Simulation summary

crystal & symmetry & theory & result \\
\hline
tetragonal Fe$_{2}$GdGeP & I4mm & r2SCAN meta-GGA & formation energy from the elements -0.6 eV per atom \\
monoclinic C$_{8}$H$_{12}$N$_{12}$ & P2$_{1}$/c & r²SCAN+rVV10 & stiffness matrix element C$_{44}$ 6.4 GPa; stiffness matrix element C$_{55}$ 8.8 GPa; stiffness matrix element C$_{66}$ 11.0 GPa; stiffness matrix element C$_{15}$ 1.9 GPa; stiffness matrix element C$_{25}$ -2.5 GPa; stiffness matrix element C$_{35}$ 1.0 GPa \\